Computed values

Within HSE06 hybrid DFT, a C$_\text{Si}$-Co$_\text{i}$ pair in silicon (Si) (charge 0, spin 1/2, about C2v symmetry, nucleus: Si with 4 Si at 2.35 to 2.40 Å and 1 Co at 2.50 Å, 2.5 Å from the atom with the most spin) is found to have a net spin on the atom (in its Voronoi cell) of -0.026 electrons, a net p spin on the atom (in its PAW sphere) of -0.006 electrons and a net d spin on the atom (in its PAW sphere) of -0.001 electrons.